{"formula": "rock-salt stannous sulfide", "xc": "CHGNet 0.3.0 (machine-learned potential)", "speed of sound (longitudinal, polycrystalline) [km s⁻¹]": 3.086, "transverse elastic wave velocity in the polycrystal [km s⁻¹]": 1.046, "Debye temperature ΘD from the average sound velocity [K]": 121.0, "experimental value": "SnS (Pnma): longitudinal speed of sound 3715 m/s (ultrasonic pulse echo), transverse speed of sound 1701 m/s (ultrasonic pulse echo), Debye temperature 198 K (from elastic constants, ultrasonic pulse echo)"}
{"formula": "monoclinic Au2 Bi1 S3", "sg": "P2_1/c, monoclinic", "xc": "mBJ", "electron effective mass m* [m0]": 1.35}